DFT results

## (110)-oriented KHS surface (P2₁/m, No. 11), slab thickness = 9.5 Å
PBE+D3 results
remark: doubtful: it includes the strain energy of another functional's geometry
surface energy: 0.2 J/m2

## (112̄0)-oriented CoNiO₂ surface (R3̄m, No. 166), slab thickness = 5.6 Å
r2SCAN results
remark: doubtful: it includes the strain energy of another functional's geometry
surface energy: 1.7 J/m2

## greenockite (CdS), (101̄0) surface, slab thickness = 14.5 Å
vdW-DF2 results
remark: doubtful: it includes the strain energy of another functional's geometry
surface energy: 0.4 J/m2

## Ga2AlAsSb2 (Imm2), (100) surface, 6.4 Å film
PBE results
surface energy: 0.5 J/m2

## (110)-oriented PtPdS₂ surface (Pmm2, No. 25), slab thickness = 9.0 Å
PBE results
remark: doubtful: it includes the strain energy of another functional's geometry
surface energy: 0.7 J/m2

## (112̄0)-oriented ordered Ga₀.₂₅In₀.₇₅As surface (R3m, No. 160), slab thickness = 10.8 Å
r2SCAN results
remark: doubtful: it includes the strain energy of another functional's geometry
surface energy: 0.6 J/m2

## (110)-oriented L10 GaMn surface (P4/mmm, No. 123), slab thickness = 11.5 Å
PBE results
surface energy: 1.4 J/m2

## ZnSeO4 (P2/c), (001) surface, 7.2 Å film
PBE results
remark: doubtful: the cells may differ in a second way, such as a distortion that only some of them made, so their differences needn't come from the stated change
surface energy: -0.2 J/m2